At the GGA-PBEsol level, Pd₂EuSi₂ [I4/mmm] shows a volume per atom of 17.2 A^3/atom.